Relaxed structures from a DFT study of Au on Al's site in AlN (P63mc)

They can include metastable forms, forms that only their symmetry keeps from distorting, and reference structures, such as a clean host or a free molecule. Many lattices were held, and may come from another functional. Learned potentials proposed many of the starting structures, and made any amorphous part.

A supercell with the defect (79 Al, 1 Au and 80 N atoms, charge -2), relaxed in r2SCAN:
160
Lattice="-12.4285 0 0 6.2142 -5.3817 9.9579 -1.5536 13.4542 0" pbc="T T T"
Al -12.422 1.796 0.007
Al -9.328 1.795 0.006
Al -12.428 7.176 -0.001
Al -9.317 7.158 0.002
Al -10.871 9.867 0.001
Al -1.557 9.87 0.001
Al -9.333 12.549 0.004
Al -6.214 12.563 0.007
Al -3.096 12.551 0.004
Au -12.422 12.586 0.204
N -7.761 -0.901 1.916
N -4.661 -0.892 1.908
N -1.561 -0.898 1.916
N -9.318 1.805 1.917
N -6.216 1.789 1.897
N -3.105 1.793 1.901
N -0.004 1.807 1.921
N -10.877 4.485 1.902
N -7.759 4.486 1.896
N -4.661 4.478 1.89
N -1.56 4.489 1.9
N -9.319 7.164 1.9
N -6.21 7.175 1.889
N -3.112 7.166 1.895
N -0.001 7.176 1.901
N -10.87 9.856 1.911
N -7.768 9.867 1.897
N -4.661 9.87 1.897
N -1.559 9.857 1.911
N -10.876 -0.9 2.418
Al -10.875 0.918 2.539
Al -7.777 0.89 2.493
Al -4.66 0.897 2.49
Al -1.545 0.892 2.495
Al -9.319 3.592 2.487
Al -6.214 3.58 2.479
Al -3.105 3.585 2.485
Al -0.005 3.593 2.494
Al -10.877 6.277 2.487
Al -7.762 6.277 2.481
Al -4.662 6.273 2.48
Al -1.555 6.28 2.485
Al -9.322 8.964 2.481
Al -6.213 8.972 2.477
Al -3.108 8.965 2.479
Al 0 8.978 2.494
Al -10.856 11.646 2.538
Al -1.574 11.646 2.539
Al -7.766 11.663 2.489
Al -4.662 11.665 2.49
N -6.204 -1.791 4.387
N -3.117 -1.79 4.388
N -7.767 0.897 4.399
N -4.66 0.897 4.393
N -1.554 0.899 4.402
N -9.318 3.601 4.386
N -6.212 3.579 4.371
N -3.104 3.586 4.382
N -0.007 3.605 4.399
N -7.763 6.277 4.373
N -4.661 6.271 4.372
N -1.553 6.279 4.381
N 1.551 6.278 4.383
N -9.318 8.959 4.374
N -6.213 8.97 4.372
N -3.112 8.959 4.372
N 0 8.967 4.398
N -9.265 -1.829 4.454
N -0.057 -1.828 4.454
N 1.553 0.964 4.455
Al 1.553 -0.898 4.863
Al -7.752 -0.9 5.001
Al -4.661 -0.901 4.987
Al -1.57 -0.9 5.001
Al -9.314 1.812 4.999
Al -6.214 1.793 4.982
Al -3.107 1.795 4.984
Al -0.007 1.812 5.001
Al -7.761 4.484 4.968
Al -4.664 4.477 4.967
Al -1.56 4.493 4.986
Al 1.557 4.489 4.986
Al -9.319 7.174 4.967
Al -6.212 7.176 4.971
Al -3.11 7.175 4.967
Al -0.001 7.174 4.984
Al -1.565 9.849 4.998
Al 1.565 9.849 4.998
Al -7.772 9.865 4.966
Al -4.656 9.866 4.965
N -6.232 -3.585 6.843
N -3.089 -3.584 6.843
N 1.553 -0.897 6.838
N -7.759 4.467 6.845
N -4.665 4.465 6.842
N -9.33 7.184 6.845
N -6.213 7.176 6.85
N -3.098 7.184 6.843
N 0.002 -3.602 6.892
N 3.106 -3.602 6.893
N -7.758 -0.892 6.895
N -4.66 -0.905 6.887
N -1.563 -0.891 6.895
N -6.21 1.788 6.88
N -3.11 1.793 6.881
N -0.011 1.806 6.897
N 3.118 1.802 6.894
N -1.561 4.49 6.886
N 1.558 4.489 6.886
N -0.001 7.169 6.878
Al 0.008 -1.793 7.442
Al 3.1 -1.792 7.442
Al 1.555 0.889 7.442
Al -6.214 -1.81 7.487
Al -3.107 -1.809 7.487
Al -7.764 0.898 7.477
Al -4.661 0.89 7.475
Al -1.558 0.899 7.478
Al -6.213 3.591 7.466
Al -3.119 3.593 7.483
Al -0.001 3.6 7.479
Al 3.12 3.598 7.486
Al -7.773 6.273 7.46
Al -4.654 6.271 7.458
Al -1.565 6.288 7.484
Al 1.565 6.288 7.483
Al -6.214 8.98 7.455
Al -3.115 8.962 7.47
Al 0 8.961 7.477
Al 3.116 8.962 7.47
N -4.662 -4.181 9.244
N -4.415 6.128 9.249
N 4.418 6.132 9.252
N -1.55 -4.482 9.368
N 1.554 -4.479 9.376
N 4.656 -4.479 9.37
N -6.242 -1.764 9.381
N -3.08 -1.763 9.381
N 0.006 -1.796 9.356
N 3.102 -1.791 9.357
N -4.661 0.888 9.373
N -1.542 0.898 9.373
N 1.548 0.885 9.355
N 4.657 0.901 9.375
N -3.093 3.545 9.377
N -6.214 3.574 9.364
N 0.002 3.596 9.374
N 3.091 3.553 9.379
N -1.525 6.291 9.378
N 1.526 6.294 9.377
Al -0.005 -3.591 9.949
Al 1.551 -0.903 9.944
Al 0.006 1.801 9.945
Al 3.112 -3.587 9.951
Al -4.662 -0.913 9.955
Al -1.539 -0.893 9.952
Al 4.649 -0.89 9.954
Al 3.097 1.783 9.951
Al -1.564 4.494 9.95
Al 1.564 4.499 9.951
